DFT results

- Be$_{2}$As$_{2}$O$_{7}$ in Cmmm, no. 65: r2SCAN+rVV10 density 4.52 g cm⁻³, energy relative to competing phases 102 meV/atom, cohesive energy (E$_{coh}$) 4.92 eV per atom